Simulation summary

Task: estimate the r2SCAN result for Ca2YCu9 (P63/mmc).
Answer: plasma frequency 3.58 eV, Fermi-surface rms average of v_F 3.96 ×10⁵ m/s, product of resistivity and mean free path 17.2 ×10⁻¹⁶ Ω m², minimum plasma energy ħω_p 3.35 eV, max. plasma freq. 4.00 eV and product of resistivity and electron mean free path along the most favourable axis 14.2 ×10⁻¹⁶ Ω m²

Q: What does r2SCAN give for Mn₅S₆ (C2/m)?
A: The plasma frequency is 2.45 eV, the Fermi-surface rms average of v_F is 3.86 ×10⁵ m/s, the product of resistivity and mean free path is 34.0 ×10⁻¹⁶ Ω m², the minimum plasma energy ħω_p is 1.84 eV, the max. plasma freq. is 2.87 eV and the product of resistivity and electron mean free path along the most favourable axis is 25.6 ×10⁻¹⁶ Ω m².